{"formula": "La2PtPd5", "sg": "Pbam, #55", "case": "Co substituting for Pt, 1 in every 4 substituted", "xc": "DFT-r2SCAN", "DOS near EF (about ±0.4 eV) [states/eV per atom]": 0.279, "spin polarisation near the Fermi level [%]": -15.90, "total spin moment per cell [μ_B]": 2.019, "largest single-site spin moment (m_max) [μ_B]": 1.873}
{"formula": "Tl2ZrF6", "sg": "P-3m1, #164", "case": "Cd substituting for Tl, 1 in every 6 substituted", "xc": "DFT-r2SCAN", "total spin moment per cell [μ_B]": 0.999, "largest single-site spin moment (m_max) [μ_B]": 0.379}
{"formula": "SnSi4C", "sg": "P3m1", "xc": "r2SCANh", "calculated max. energy gap near EF [eV]": 0.538, "calculated gap between the highest occupied and lowest unoccupied levels [eV]": 0.538}
{"formula": "ordered Cs0.5K1.5CuP", "sg": "Pm, #6", "case": "neutral Cs vacancy, 32-site supercell", "xc": "DFT-PBEsol", "calculated max. energy gap near EF [eV]": 0.924, "calculated gap between the highest occupied and lowest unoccupied levels [eV]": 0.000}
{"formula": "BaSc2As2", "sg": "I4/mmm, #139", "case": "(1 0 1) surface plane, 12.5 Å thick film", "xc": "DFT-r2SCAN", "work function Φ [eV]": 3.07}
{"formula": "ordered Hf0.25Ti0.25Zr0.5Se0.5Te1.5", "sg": "P1, #1", "xc": "DFT-r2SCAN", "calculated energy gap [eV]": 0.00}
{"formula": "Ir2Rh", "sg": "P4/mmm, #123", "case": "(1 1 0) surface plane, 7.6 Å thick film", "xc": "r2SCAN+SOC", "remark": "doubtful: it includes the strain energy of another functional's geometry", "specific surface energy [J/m^2]": 3.01}
{"formula": "ZrSn4S6Se4", "sg": "P3m1, #156", "case": "N substituting for S (site 4 of 6), 1 in every 18 substituted", "xc": "rVV10", "total spin moment per cell [μ_B]": 1, "largest single-site spin moment (m_max) [μ_B]": 0.655}
{"formula": "ScBiRu2O6", "sg": "R3, #146", "case": "Hf substituting for Sc, 1 in every 4 substituted", "xc": "DFT-r2SCAN", "remark": "doubtful: the average over energy may be far from the value at the Fermi level itself, and can even change the other way", "DOS near EF (about ±0.4 eV) [states/eV per atom]": 0.569}
{"formula": "FeGa3", "sg": "P42/mnm, #136", "case": "Na substituting for Ga (3-fold site), 1 in every 24 substituted", "xc": "PET-OMat-S (machine-learned potential)", "ΔE_sub [eV]": 1.83}
{"formula": "YAu2Al2", "sg": "I4/mmm", "xc": "OFR2", "remark": "doubtful: it includes the strain energy of another functional's geometry", "formation enthalpy [eV per atom]": -0.74}
{"formula": "BaAuAgGe2", "sg": "I-4m2, #119", "case": "neutral Au vacancy, 25-site supercell", "xc": "DFT-r2SCAN", "DOS near EF (about ±0.4 eV) [states/eV per atom]": 0.375}
{"formula": "ordered Sn0.5Ge6.5C", "sg": "Cm, #8", "xc": "DFT (LDA)", "DOS near EF (about ±0.4 eV) [states/eV per atom]": 0.130}
{"formula": "Sc2GaSn3", "case": "thin film exposing the (001) face, roughly 8 angstroms thick, using the ordered phase's crystallographic axes, outermost tin atoms replaced by zinc", "xc": "DFT-HSE06", "work function Φ [eV]": 3.17}
{"formula": "LaIr2Zn2B", "sg": "P4/mmm, #123", "xc": "DFT (LDA)", "DOS near EF (about ±0.4 eV) [states/eV per atom]": 0.289}
{"formula": "CdIn2O4", "sg": "I41/amd, #141", "case": "Ag substituting for Cd, 1 in every 4 substituted", "xc": "DFT-r2SCAN", "lattice parameter a [Å]": 6.513, "cell parameter along the c axis [Å]": 9.199, "average distance from the impurity site to the 4 nearest atoms [Å]": 2.223, "ΔV/V (per-atom volumes) [%]": 0.197}